Calculated properties

We ran r²SCAN on an O atom (bonded to 1 In, 1 Ga and 1 Zn; to 1 In, 1 Ga and 2 Zn without the defect; 2.60 Å from the defect) at an O vacancy (charge 0; the missing O was bonded to 3 In; nearest metals In at 1.9 Å, In at 1.9 Å, In at 2.3 Å, Zn at 3.5 Å and Zn at 3.5 Å) in amorphous InGaZnO_x (In/Ga/Zn molar ratio 3/1/2) (remark: such values missed their lab check; a learned potential made the glass) and found that its quadrupole coupling C_Q of ¹⁷O is 5.09 MHz and its field-gradient asymmetry η is 0.69.
When an O atom (bonded to 3 In; 2.69 Å from the defect) at interstitial H (charge -1; as a hydroxyl; nearest metals In at 2.6 Å, In at 2.7 Å, In at 2.8 Å, In at 3.5 Å and In at 3.6 Å) in amorphous-phase In2O3 is calculated with r²SCAN (remark: such values missed their lab check; a learned potential made the glass; the structure isn't a minimum in HSE06; it may ionize in a larger cell; metals trap two of the electrons, and in HSE06 such forms are almost never as stable as charge +1; includes a lasting rearrangement of the glass), the quadrupole coupling C_Q of ¹⁷O is 5.46 MHz and the field-gradient asymmetry η is 0.39.
When an O atom (bonded to 3 Ga; 3.85 Å from the defect) at interstitial H (charge +1; as a hydroxyl; nearest metals Ga at 2.5 Å, Ga at 2.5 Å, Zn at 2.9 Å, In at 3.0 Å and In at 3.9 Å) in amorphous InGaZnO_x (In/Ga/Zn molar ratio 1/2/1) is calculated with r²SCAN (remark: such values missed their lab check; a learned potential made the glass), the quadrupole coupling C_Q of ¹⁷O is 5.74 MHz and the field-gradient asymmetry η is 0.63.
We ran HSE06 on r2SCAN geometries on an O atom (bonded to 3 Ga and 1 Zn at 1.88 to 2.35 Å) in amorphous Ga-Zn oxide (Ga:Zn = 5:1) (defect-free, quenched sample 7) (remark: such values missed their lab check; a learned potential made the glass) and found that its quadrupole coupling C_Q of ¹⁷O is 4.35 MHz.
We ran LAK on r2SCAN geometries on an O atom (neighbours Ga at 1.79 Å (which has 4 O), Ga at 1.82 Å (4 O), Zn at 2.10 Å (5 O); 3.01 Å from the defect) at an O vacancy (charge +2; the missing O was bonded to 3 Ga; nearest metals Ga at 2.0 Å, Ga at 2.5 Å, Ga at 3.1 Å, Ga at 3.5 Å and Ga at 3.5 Å) in amorphous oxide of Ga and Zn in the atomic ratio 2:1 (remark: such values missed their lab check; a learned potential made the glass; the sign means little, as η is near 1) and found that its quadrupole coupling C_Q of ¹⁷O is 4.71 MHz and its field-gradient asymmetry η is 0.99.
We ran r²SCAN on an O atom (bonded to 1 Ga and 2 Zn at 1.80 to 1.92 Å) in amorphous oxide of Ga and Zn in the atomic ratio 1:2 (pristine structure from quench run 5) (remark: such values missed their lab check; a learned potential made the glass) and found that its quadrupole coupling C_Q of ¹⁷O is 4.44 MHz and its field-gradient asymmetry η is 0.86.
When an O atom (bonded to 3 Ga; to 4 Ga without the defect; 3.93 Å from the defect) at interstitial H (charge -1; as a hydroxyl; nearest metals Ga at 2.4 Å, Ga at 2.5 Å, Ga at 2.7 Å, Ga at 3.3 Å and Ga at 3.3 Å) in amorphous-phase Ga2O3 is calculated with r²SCAN (remark: such values missed their lab check; a learned potential made the glass; metals trap two of the electrons; includes a lasting rearrangement of the glass), the quadrupole coupling C_Q of ¹⁷O is 3.92 MHz and the field-gradient asymmetry η is 0.20.
When an O atom (bonded to 1 In and 2 Ga at 1.83 to 2.18 Å) (the higher in coupling of 2 such) in amorphous oxide of In and Ga in the atomic ratio 1:2 (pristine structure from quench run 8) is calculated with r²SCAN (remark: such values missed their lab check; a learned potential made the glass), the quadrupole coupling C_Q of ¹⁷O is 6.26 MHz and the field-gradient asymmetry η is 0.64.
We ran r²SCAN on an O atom (bonded to 1 In and 2 Ga at 1.80 to 2.18 Å) (the 2nd highest in coupling of 3 such) in amorphous oxide of In and Ga in the atomic ratio 1:5 (pristine structure from quench run 4) (remark: such values missed their lab check; a learned potential made the glass; the sign means little, as η is near 1) and found that its quadrupole coupling C_Q of ¹⁷O is 5.22 MHz and its field-gradient asymmetry η is 0.98.
When an O atom (neighbours Ga at 1.87 Å (which has 4 O), Zn at 1.90 Å (3 O), Zn at 1.97 Å (4 O), Zn at 2.15 Å (4 O); 2.75 Å from the defect) at an O vacancy (charge +2; the missing O was bonded to 4 Zn; nearest metals Zn at 2.3 Å, Zn at 2.5 Å, Zn at 2.7 Å, Zn at 2.7 Å and Ga at 3.3 Å) in amorphous oxide of Ga and Zn in the atomic ratio 1:1 is calculated with HSE06 on r2SCAN geometries (remark: such values missed their lab check; a learned potential made the glass), the quadrupole coupling C_Q of ¹⁷O is 1.43 MHz and the field-gradient asymmetry η is 0.12.
When an O atom (bonded to 3 Ga at 1.83 to 2.26 Å) in amorphous InGaZnO_x (In/Ga/Zn molar ratio 1/4/1) (pristine structure from quench run 8) is calculated with r²SCAN (remark: such values missed their lab check; a learned potential made the glass), the quadrupole coupling C_Q of ¹⁷O is 6.70 MHz and the field-gradient asymmetry η is 0.34.
We ran LAK on r2SCAN geometries on an O atom (bonded to 1 In, 1 Ga and 2 Zn; 3.05 Å from the defect) at interstitial H (charge +1; as a hydroxyl; nearest metals Ga at 2.3 Å, In at 2.5 Å, Ga at 2.8 Å, In at 2.9 Å and Zn at 3.0 Å) in amorphous InGaZnO_x (In/Ga/Zn molar ratio 5/1/3) (remark: such values missed their lab check; a learned potential made the glass; includes a lasting rearrangement of the glass) and found that its quadrupole coupling C_Q of ¹⁷O is 3.55 MHz.
When an O atom (bonded to 1 In, 1 Ga and 2 Zn at 1.89 to 2.38 Å) in amorphous InGaZnO_x (In/Ga/Zn molar ratio 2/3/1) (pristine structure from quench run 5) is calculated with r²SCAN (remark: such values missed their lab check; a learned potential made the glass), the quadrupole coupling C_Q of ¹⁷O is 2.56 MHz and the field-gradient asymmetry η is 0.79.
When an O atom (bonded to 1 In, 1 Ga and 2 Zn; 3.67 Å from the defect) at an O vacancy with one H 4.0 Å away (charge -1; as H on metal; the missing O was bonded to 2 In and 2 Zn; the metals nearest to the vacant site are Ga at 1.6 Å, In at 1.6 Å, Zn at 2.1 Å, Ga at 3.2 Å and Zn at 3.4 Å) in amorphous InGaZnO_x (In/Ga/Zn molar ratio 3/1/1) is calculated with HSE06 on r2SCAN geometries (remark: such values missed their lab check; a learned potential made the glass; it may ionize in a larger cell; metals trap two of the electrons, and in HSE06 such forms are almost never as stable as charge +1), the quadrupole coupling C_Q of ¹⁷O is -2.65 MHz.
When an O atom (bonded to 1 Ga and 3 Zn; 3.65 Å from the defect) at interstitial H (charge -1; as a hydroxyl; nearest metals Zn at 2.4 Å, Zn at 2.4 Å, Ga at 2.6 Å, In at 2.7 Å and Ga at 3.0 Å) in amorphous InGaZnO_x (In/Ga/Zn molar ratio 1/3/6) is calculated with LAK on r2SCAN geometries (remark: such values missed their lab check; a learned potential made the glass; metals trap two of the electrons, and in HSE06 such forms are almost never as stable as charge +1; includes a lasting rearrangement of the glass), the quadrupole coupling C_Q of ¹⁷O is 2.48 MHz.
When an O atom (bonded to 4 Zn; 3.36 Å from the defect) at an O vacancy (charge +2; the missing O was bonded to 2 In and 2 Zn; nearest metals Zn at 2.0 Å, In at 2.4 Å, Zn at 2.6 Å, In at 2.9 Å and Zn at 3.3 Å) in amorphous oxide of In and Zn in the atomic ratio 1:5 is calculated with HSE06 on r2SCAN geometries (remark: such values missed their lab check; a learned potential made the glass), the quadrupole coupling C_Q of ¹⁷O is 1.92 MHz.
When an O atom (bonded to 2 In and 1 Ga; 3.65 Å from the defect) at an O vacancy holding one H (charge -1; as H on metal; the missing O was bonded to 1 In, 1 Ga and 2 Zn; nearest metals Ga at 1.8 Å, Zn at 1.8 Å, In at 2.4 Å, Zn at 2.4 Å and Ga at 2.6 Å) in amorphous InGaZnO_x (In/Ga/Zn molar ratio 3/2/1) is calculated with HSE06 on r2SCAN geometries (remark: such values missed their lab check; a learned potential made the glass; it may ionize in a larger cell; metals trap two of the electrons, and in HSE06 such forms are almost never as stable as charge +1), the quadrupole coupling C_Q of ¹⁷O is 3.62 MHz.
We ran r²SCAN on an O atom (bonded to 2 In and 2 Zn; 2.86 Å from the defect) at an O vacancy (charge 0; the missing O was bonded to 2 In, 1 Ga and 1 Zn; nearest metals Ga at 1.6 Å, In at 1.9 Å, Zn at 2.3 Å, In at 2.7 Å and Ga at 3.0 Å) in amorphous InGaZnO_x (In/Ga/Zn molar ratio 1/1/2) (remark: such values missed their lab check; a learned potential made the glass; includes a lasting rearrangement of the glass) and found that its quadrupole coupling C_Q of ¹⁷O is 1.83 MHz and its field-gradient asymmetry η is 0.23.
We ran LAK on r2SCAN geometries on an O atom (bonded to 2 In and 1 Ga; 3.34 Å from the defect) at an O vacancy (charge +2; the missing O was bonded to 2 In and 1 Ga; nearest metals In at 2.2 Å, In at 2.2 Å, Ga at 2.9 Å, In at 3.1 Å and Ga at 3.2 Å) in amorphous In-Ga oxide (In:Ga = 2:1) (remark: such values missed their lab check; a learned potential made the glass) and found that its quadrupole coupling C_Q of ¹⁷O is 2.99 MHz.
We ran LAK on r2SCAN geometries on an O atom (bonded to 1 In and 3 Zn; 2.81 Å from the defect) at interstitial H (charge +1; as a hydroxyl; nearest metals Zn at 2.3 Å, Zn at 2.4 Å, In at 2.5 Å, Zn at 2.5 Å and Zn at 2.6 Å) in amorphous In-Zn oxide (In:Zn = 1:2) (remark: such values missed their lab check; a learned potential made the glass) and found that its quadrupole coupling C_Q of ¹⁷O is -1.36 MHz.
We ran LAK on r2SCAN geometries on an O atom (bonded to 1 Ga and 3 Zn; 3.50 Å from the defect) at interstitial H (charge -1; as a hydroxyl; nearest metals Zn at 2.5 Å, Zn at 2.5 Å, Zn at 2.8 Å, Zn at 2.9 Å and Ga at 3.0 Å) in amorphous oxide of Ga and Zn in the atomic ratio 1:5 (remark: such values missed their lab check; a learned potential made the glass; metals trap two of the electrons, and in HSE06 such forms are almost never as stable as charge +1; includes a lasting rearrangement of the glass) and found that its quadrupole coupling C_Q of ¹⁷O is 2.94 MHz.
We ran r²SCAN on an O atom (bonded to 2 In and 1 Ga; 3.20 Å from the defect) at interstitial H (charge -1; as a hydroxyl; nearest metals Ga at 2.4 Å, In at 2.7 Å, In at 2.7 Å, In at 2.9 Å and In at 3.1 Å) in amorphous InGaZnO_x (In/Ga/Zn molar ratio 4/1/1) (remark: such values missed their lab check; a learned potential made the glass; metals trap two of the electrons, and in HSE06 such forms are almost never as stable as charge +1; includes a lasting rearrangement of the glass) and found that its quadrupole coupling C_Q of ¹⁷O is 5.35 MHz and its field-gradient asymmetry η is 0.47.
When an O atom (bonded to 3 In; 2.88 Å from the defect) at interstitial H (charge -1; as H on metal; nearest metals In at 1.9 Å, In at 2.1 Å, Ga at 2.3 Å, Ga at 2.6 Å and In at 2.8 Å) in amorphous InGaZnO_x (In/Ga/Zn molar ratio 10/1/1) is calculated with r²SCAN (remark: such values missed their lab check; a learned potential made the glass; usually not the lowest form at this charge), the quadrupole coupling C_Q of ¹⁷O is 4.86 MHz and the field-gradient asymmetry η is 0.73.
When an O atom (bonded to 2 In and 2 Zn; 2.89 Å from the defect) at interstitial H (charge +1; as a hydroxyl; nearest metals Zn at 2.4 Å, Zn at 2.4 Å, In at 2.6 Å, Ga at 2.7 Å and In at 2.9 Å) in amorphous InGaZnO_x (In/Ga/Zn molar ratio 5/1/6) is calculated with HSE06 on r2SCAN geometries (remark: such values missed their lab check; a learned potential made the glass), the quadrupole coupling C_Q of ¹⁷O is 3.41 MHz.
We ran LAK on r2SCAN geometries on an O atom (bonded to 2 In and 1 Zn; 3.07 Å from the defect) at interstitial H (charge -1; as a hydroxyl; nearest metals Zn at 2.4 Å, Zn at 2.5 Å, In at 2.7 Å, In at 2.8 Å and In at 3.0 Å) in amorphous oxide of In and Zn in the atomic ratio 2:1 (remark: such values missed their lab check; a learned potential made the glass; metals trap two of the electrons, and in HSE06 such forms are almost never as stable as charge +1; includes a lasting rearrangement of the glass; the sign means little, as η is near 1) and found that its quadrupole coupling C_Q of ¹⁷O is 2.64 MHz.
We ran HSE06 on r2SCAN geometries on an O atom (bonded to 4 In at 2.07 to 2.23 Å) in amorphous oxide of In and Zn in the atomic ratio 5:1 (pristine structure from quench run 4) (remark: such values missed their lab check; a learned potential made the glass) and found that its quadrupole coupling C_Q of ¹⁷O is -3.17 MHz.
When an O atom (bonded to 3 Ga; 2.24 Å from the defect) at interstitial H (charge -1; as a hydroxyl; nearest metals Zn at 2.7 Å, Ga at 2.7 Å, Ga at 2.9 Å, In at 2.9 Å and Ga at 3.2 Å) in amorphous InGaZnO_x (In/Ga/Zn molar ratio 1/3/2) is calculated with r²SCAN (remark: such values missed their lab check; a learned potential made the glass; metals trap two of the electrons, and in HSE06 such forms are almost never as stable as charge +1), the quadrupole coupling C_Q of ¹⁷O is -4.93 MHz and the field-gradient asymmetry η is 0.62.
When an O atom (bonded to 2 In and 1 Ga; 3.40 Å from the defect) at an O vacancy (charge 0; the missing O was bonded to 2 In and 1 Ga; nearest metals In at 1.6 Å, Ga at 1.6 Å, In at 2.3 Å, In at 3.2 Å and Ga at 3.5 Å) in amorphous In-Ga oxide (In:Ga = 3:1) is calculated with HSE06 on r2SCAN geometries (remark: such values missed their lab check; a learned potential made the glass), the quadrupole coupling C_Q of ¹⁷O is 4.38 MHz.
We ran LAK on r2SCAN geometries on an O atom (bonded to 1 In, 1 Ga and 1 Zn; 2.72 Å from the defect) at interstitial H (charge +1; as a hydroxyl; nearest metals Ga at 2.4 Å, Zn at 2.6 Å, In at 2.7 Å, Ga at 3.2 Å and Zn at 3.3 Å) in a-InGaZnO4 at a low density of 4.75 g/cm³ (remark: such values missed their lab check; a learned potential made the glass; includes a lasting rearrangement of the glass) and found that its quadrupole coupling C_Q of ¹⁷O is 4.70 MHz.
We ran r²SCAN on an O atom (bonded to 3 In and 1 Zn at 2.02 to 2.24 Å) in amorphous In-Zn oxide (In:Zn = 1:1) (defect-free, quenched sample 6) (remark: such values missed their lab check; a learned potential made the glass) and found that its quadrupole coupling C_Q of ¹⁷O is 2.34 MHz and its field-gradient asymmetry η is 0.59.